When monoclinic NbO$_4$Zr (#11) is calculated with DFT-PBEsol, the ⟨d$_{NN}$⟩ (Nb site, 5-fold coordination) is 2.068 angstrom.